First-principles data

SrCa2S3 [P-3m1] by mBJ => hole conductivity effective mass (directional harmonic mean) 0.658 m_e